Computed values

With PBEsol on HSE06 geometries, we obtain for a niobium substitutional on zirconium paired with a fluorine substitutional on oxygen in m-ZrO2 (charge state 0, S = 1, O site with 3 Zr neighbors at 2.09 Å on average, approximate C1 symmetry) a total net spin on fluorine atoms of 0.06 electrons, a total net spin on niobium atoms of 1.31 electrons, a total net spin on oxygen atoms of 0.41 electrons and a total net spin on zirconium atoms of 0.22 electrons. With PBEsol on HSE06 geometries, we obtain for a lutetium substitutional on hafnium paired with a fluorine substitutional on oxygen in baddeleyite-type HfO2 (q = +1, S = 1/2, 3-fold coordinated O site with a mean Hf–O distance of 2.08 Å, approximate C1 symmetry) a total net spin on fluorine atoms of 0.00 electrons, a total net spin on hafnium atoms of -0.04 electrons, a total net spin on lutetium atoms of 0.01 electrons and a total net spin on oxygen atoms of 1.03 electrons.